monoclinic F7 Rb3 Sn1 (Cm, #8) / r2SCAN / volume 19 Å³ per atom
monoclinic Co1 P1 Se1 (P2_1/c, #14), valence-band holes / r²SCAN + SOC (remark: The undoped crystal's own electrons and holes change the coefficient by 10 μV/K or more up to 10¹⁹ per cm³ at 600 K and up to 10²⁰ at 900 K, and the second set's often at heavier doping and lower temperature too. Those values hang on the gap, and on giving electrons and holes the same relaxation time. r2SCAN usually makes a gap too narrow. HSE06 gives these bands a gap of 0.92 eV) / Seebeck coefficient at 300 K (doping 1e+18 per cm³) 430 μV/K / Seebeck coefficient at 300 K (doping 1e+19 per cm³) 245 μV/K / Seebeck coefficient at 300 K (doping 1e+20 per cm³) 88 μV/K / Seebeck coefficient at 300 K (doping 1e+21 per cm³) 19 μV/K
triclinic AgScCr2O8·2H2O (P-1, #2) / r²SCAN + SOC (remark: The undoped crystal's own electrons and holes change the coefficient by 10 μV/K or more up to 10¹⁸ per cm³ at 900 K, and the second set's often at heavier doping and lower temperature too. Those values hang on the gap, and on giving electrons and holes the same relaxation time. r2SCAN usually makes a gap too narrow. HSE06 gives these bands a gap of 2.81 eV; The holes are so heavy that they may hop rather than move in bands, which the calculation assumes) / undoped Seebeck coefficient (900 K) -760 μV/K
orthorhombic Al2 Pd1 Yb1 (Cmcm, #63) / r2SCAN / volume 19 Å³ per atom
monoclinic Al1 O4 P1 (C2, #5) / r2SCAN / static permittivity 4 [observed: Al1 O4 P1 (phase not stated): static permittivity 3 (microwave dielectric ceramic)]
monoclinic Ba1 Mg1 O7 P2 (P2_1/c, #14), valence-band holes / r²SCAN + SOC (remark: The holes are so heavy that they may hop rather than move in bands, which the calculation assumes) / highest power factor over relaxation time (300 K) 4.0 ×10¹⁰ W/(m K² s) / highest power factor over relaxation time (600 K) 5.1 ×10¹⁰ W/(m K² s) / highest power factor over relaxation time (900 K) 5.4 ×10¹⁰ W/(m K² s)
trigonal Pd2 Te3 (P-3m1, #164) / r²SCAN+rVV10 / highest phonon frequency 174 cm-1 / mean phonon frequency 111 cm-1 / Debye temperature of the mean phonon frequency 213 K / widest phonon gap 0 cm-1 / zero point energy 20.7 meV/atom / isochoric specific heat at 298 K 0.204 J/(g K)
BaNbO3 (P63/mmc), electrons / r²SCAN + SOC (remark: The undoped crystal's own electrons and holes change the coefficient by 10 μV/K or more up to 10¹⁹ per cm³ at 300 K, up to 10²⁰ at 600 K and up to 10²¹ at 900 K, and the second set's often at heavier doping and lower temperature too. Those values, of which some even have their sign reversed, hang on the gap, and on giving electrons and holes the same relaxation time. r2SCAN usually makes a gap too narrow. HSE06 gives these bands a gap of 0.84 eV) / highest power factor over relaxation time (300 K) 8.1 ×10¹⁰ W/(m K² s) / highest power factor over relaxation time (600 K) 23 ×10¹⁰ W/(m K² s) / highest power factor over relaxation time (900 K) 35 ×10¹⁰ W/(m K² s)